Simulation summary

Crystal & Symmetry & Case & observed & Functional & Remark & Result \\
\hline
wurtzite SiGe & P63mc & (10-10) surface, 16.9 Å film, hydrogen-capped & - & optB88-vdW & doubtful: it includes the strain energy of another functional's geometry & E_surf with the bulk solid and H₂ molecules as reference states 0.377 J m-2 \\
In2GaAs2Sb & P3m1 & neutral In vacancy (site 4 of 4), 36-atom cell, from the pure elements & - & PBE+D3 & doubtful: it includes the strain energy of another functional's geometry & energy of formation 0.96 eV \\
hexagonal Ge₅Si & P6₃mc, #186 & neutral Liᵢ, in the germanium-rich limit, using a cell of 48 atoms & - & MACE-MPA-0 (machine-learned potential) & - & energy of formation 0.05 eV \\
trigonal ordered In₀.₅Ga₀.₅S₀.₅Se₀.₅ & P3m1, #156 & Br_S (next to 3 In), 1 out of 8 & - & PBE+D3(BJ) & - & ΔE_sub 0.85 eV \\
rhombohedral BeSiP₂ (11-20) surface & R3m, #160 & 10.8 Å thin film & - & r2SCAN+D3(BJ) & - & ionisation energy 5.48 eV \\
rhombohedral Y₂O₃ (yttrium oxide) & R-3c, #167 & (0001) face, 12.7 Å thin film & bulk Y2O3 (Ia-3): band gap 5.6 eV (approximate value) & DFT-LDA & - & calculated band gap 2.47 eV \\
hexagonal ZrSSe & P-6m2, #187 & neutral V_Se, 24-atom simulation cell & - & PBE+D3(BJ) & - & near-Fermi-level density of states (DOS, window half-width ≈ 0.4 eV) 0.389 states/eV per atom \\
cubic boron nitride (110) surface & - & 5.1 Å thin film & bulk BN (cubic (zincblende), F-43m): band gap 6.0 eV (indirect) & GGA-PBEsol & - & calculated band gap 2.47 eV \\
WO₂ (tungsten dioxide) & - & nanosheet & - & r²SCAN & - & ionisation energy 6.62 eV \\
tetragonal rutile tin dioxide & - & neutral Oᵢ, in the oxygen-rich limit, using a cell of 24 atoms & - & GGA-PBE & - & energy of formation 2.40 eV \\
CuAl₂ & - & (101) thin film, thickness ≈ 10 Å & - & PW91 & - & workfunction 4.47 eV \\
trigonal ordered Ge₀.₇₅Si₀.₂₅ & P3m1, #156 & - & - & GGA-PBE & - & lattice parameter a 4.005 Å; unit-cell edge length c 6.609 Å; crystallographic density Dx 4.449 g/cm^3; mean distance to the closest neighbouring atom 2.450 Å; closest contact distance among atoms other than hydrogen 2.443 Å \\
CsLiTeO4 & I-4 & (100) surface, 9.1 Å film & - & PBE+D3(BJ) & - & calculated direct gap Eg,dir 2.673 eV \\
Ge2SiC & P3m1 & - & - & optB88-vdW & - & near-Fermi-level density of states (DOS, window half-width ≈ 0.4 eV) 0.157 states/eV per atom \\
rhombohedral CNH₆F & R3m, #160 & nanosheet, number of layers: 1 & - & DFT-LDA & doubtful & electron affinity 3.13 eV \\
tetragonal HfSi₄C₅ (100) surface & I-4, #82 & 14.1 Å thin film & - & r2SCANh & doubtful: the step to a band edge, which was taken from another method's bands, may not hold here & calculated direct gap Eg,dir 0.710 eV \\